Computed values

We ran r2SCAN+rVV10 on Li2PdCl6 in P-31m and found that its formation energy is -1.20 eV per atom.
We ran r2SCAN+rVV10 on PbReO4I in R3 and found that its formation energy is -1.47 eV per atom.
We ran r²SCAN on U3Fe3Sb4 in I-43d, no. 220 and found that its formation energy is -0.32 eV per atom.
When TlTaSe2 in P-6m2, no. 187 is calculated with r²SCAN, the formation energy is -0.78 eV per atom.
When Li5Pt2 in Cmmm is calculated with r2SCAN+rVV10, the formation energy is -0.41 eV per atom.
We ran r²SCAN on Zr2Re4Os3 in Immm, no. 71 and found that its formation energy is 0.05 eV per atom.
We ran r2SCAN+rVV10 on KAu3Te2 in P-3m1, no. 164 and found that its formation energy is -0.32 eV per atom.
When CaCo2Si2 in I4/mmm, no. 139 is calculated with r²SCAN, the formation energy is -0.55 eV per atom.
We ran r²SCAN on K3V5O14 in P31m and found that its formation energy is -2.51 eV per atom.
We ran r²SCAN on AgO (silver monoxide) in Pm-3m, no. 221 and found that its formation energy is 0.08 eV per atom. As measured, Ag2O2 (P21/c) has a formation enthalpy of -24.28 kJ/mol.
When Ba7Ir12B12 in R-3m is calculated with r²SCAN, the formation energy is -0.60 eV per atom.
We ran r²SCAN on CaYO(BO3) in R32 and found that its formation energy is -3.32 eV per atom.
We ran r2SCAN+rVV10 on K2NiSb2 in Cmcm and found that its formation energy is -0.42 eV per atom.
We ran GGA-PBEsol on Mg3Pd4Sb4 in P-43m, no. 215 and found that its formation energy is -0.48 eV per atom.
We ran r2SCAN+rVV10 on AgInTe2 (silver indium ditelluride) in Pmc21, no. 26 and found that its formation energy is -0.32 eV per atom. As measured, AgInTe2 (I-42d) has a formation enthalpy of -123 kJ/mol, or -0.3187 eV/atom.
We ran GGA-PBEsol on Ac2MgZrO6 in P21/c, no. 14 and found that its formation energy is -3.35 eV per atom.